Task: estimate the r²SCAN result for the point defect Sr_La in hexagonal La2O3 (#164) (charge state -1).
Answer: Bader charge of La (one atom 3.9 Å from the defect's centre) 2.08 e and Bader charge of La (one atom 5.4 Å from the defect's centre) 2.08 e